We ran LDA on CaGaGeH (P3m1) (-1% biaxial strain in the (0001) plane) and found that its calculated smallest direct gap is 1.126 eV.

When γ-CuTi (P4/nmm) is calculated with PBEsol, the density of states within about 0.2 eV of the Fermi level is 0.600 states/eV per atom and the mean Fermi velocity is 3.948 10⁵ m/s.